Simulation summary

r2SCAN ΔSCF run on amorphous In-Ga-Zn-O (In:Ga:Zn = 2:1:1), In atom (with a share of the trapped electrons; neighbours O at 2.14, 2.17, 2.21 and 2.39 Å; H at 2.30 Å; nearest metal Zn at 2.88 Å; 1.89 Å from the defect) at an O vacancy with one H 2.6 Å away (charge -1; as H on metal; the missing O was bonded to 2 In and 2 Zn; the metals nearest to the vacant site are Zn at 1.6 Å, In at 1.9 Å, In at 2.1 Å, Zn at 2.5 Å and Zn at 3.5 Å) (remark: not checked against measurements; a learned potential made the glass; metals trap two of the electrons, and in HSE06 such forms are almost never as stable as charge +1; without the cell's charged background, about 0.2 eV higher per unit of positive charge) finished: E_B(In 3d) − ⟨E_B(In 3d, defect-free film)⟩ = 0.03 eV
r2SCAN ΔSCF run on amorphous In-Ga-Zn oxide (In:Ga:Zn = 3:2:1), In atom (neighbours O at 2.08, 2.12, 2.12, 2.23 and 2.31 Å; nearest metal Ga at 3.03 Å; 2.24 Å from the defect) at an O vacancy (charge +2; the missing O was bonded to 1 In, 1 Ga and 1 Zn; nearest metals In at 2.2 Å, Ga at 2.5 Å, Zn at 2.7 Å, Zn at 2.7 Å and In at 3.5 Å) (remark: not checked against measurements; a learned potential made the glass; without the cell's charged background, about 0.2 eV higher per unit of positive charge) finished: E_B(In 3d) − ⟨E_B(In 3d, defect-free film)⟩ = 0.69 eV